{"compound": "Sn(NMe2)4 adsorbed on bare Cu(111)", "system": "coverage 0.67 per nm², intact", "method": "r2SCAN+rVV10", "remark": "partly dissociated, with a bond stretched by over 18%; at best metastable, as a reacted form is lower in r2SCAN+rVV10", "length of the shortest adsorbate-to-surface Sn-Cu bond [angstrom]": 2.70, "length of the shortest adsorbate-to-surface N-Cu bond [angstrom]": 2.01, "largest change in Sn-N bond length on adsorption [angstrom]": 0.368, "largest change in C-N bond length on adsorption [angstrom]": -0.011}